MoCa (P4/nmm)
functional: r2SCAN meta-GGA
density: 3.91 g/cm^3
signed distance to the hull of all other phases (positive above): 331 meV per atom
cohesive energy: 3.53 eV atom⁻¹
electronic density of states at the Fermi level N(EF): 0.65 per eV per atom

ScNbN2 (R3m)
functional: r2SCAN meta-GGA
volume: 11 Å³ per atom